Simulation summary

Calculations on Ta2WVS8 (Pmm2) with SOGGA yield a density of states within about 0.4 eV of the Fermi energy of 0.478 states/eV per atom and a largest single-site spin moment (m_max) of 0.914 μB. With r2SCAN+rVV10, we obtain for Ni5Ga6 (C2/m, monoclinic) a density of states within about 0.4 eV of the Fermi energy of 0.398 states/eV per atom. With PBEsol, we obtain for a neutral Sr vacancy in SrCa3Zn2 (P4mm) (24-atom cell) a density of states within about 0.4 eV of the Fermi energy of 0.885 states/eV per atom. With r2SCAN+SOC, we obtain for Ca2LaCu4Si4 (Immm, orthorhombic) a density of states within about 0.4 eV of the Fermi energy of 0.413 states/eV per atom. Calculations on Sc6Se5S (C2/m, monoclinic) with r2SCAN-L yield a density of states within about 0.4 eV of the Fermi energy of 0.365 states/eV per atom. Calculations on Hf substituting for W (next to 11 Pd and 1 W) in W3Pd13 (Amm2) (1 in 6) with optB88-vdW yield a density of states within about 0.4 eV of the Fermi energy of 0.735 states/eV per atom. Calculations on CaLa2In9 (P4/mmm, tetragonal) with AM05 yield a density of states within about 0.4 eV of the Fermi energy of 0.525 states/eV per atom. Calculations on a Mg substitutional on Pd (Mg(Pd)) (site 1 of 2) in TiAl3-type TaPd3 (1 of 27 replaced) with HSE06 yield a density of states within about 0.4 eV of the Fermi energy of 0.285 states/eV per atom.